Simulation summary

Y<sub>4</sub>InSnC<sub>2</sub> (P-6m2), Sn<sub>i</sub>[0], 32-atom cell, from the pure elements by GGA-PBEsol (remark: doubtful: a reported test of magnetic order or of stability may not show what is said of it) → E<sub>form</sub> -1.1 eV
CaAuAgIn (F-43m), neutral Ag-on-In antisite, 32-atom cell, from the pure elements by optPBE-vdW (remark: doubtful: it includes the strain energy of another functional's geometry) → E<sub>form</sub> 0.3 eV